Task: estimate the HSE06 hybrid DFT result for the (010) Y₄N₂S₂Se surface [C2/m, #12] (5.7 Å thick layer).
Answer: electron affinity 2.78 eV